Ba<sub>2</sub>SrNpO<sub>6</sub> (P2<sub>1</sub>/c) / r2SCAN+U / electric field gradient V<sub>zz</sub> at Ba -7.92 ×10²¹ V/m² / electric field gradient asymmetry η at the barium nucleus 0.02 / Ba NQCC (absolute value) 45.2 MHz / highest nuclear quadrupole resonance frequency of barium 22.6 MHz / electric field gradient V<sub>zz</sub> at Sr 1.58 ×10²¹ V/m² / electric field gradient asymmetry η at the strontium nucleus 0.29
YPdGe2 (Cmcm) / DFT-r2SCAN / electric field gradient V<sub>zz</sub> at Y 3.81 ×10²¹ V/m² / electric field gradient asymmetry η at the yttrium nucleus 0.06 / electric field gradient V<sub>zz</sub> at Pd -4.32 ×10²¹ V/m² / electric field gradient asymmetry η at the palladium nucleus 0.30 / Pd NQCC (absolute value) 69.0 MHz / highest nuclear quadrupole resonance frequency of palladium 20.4 MHz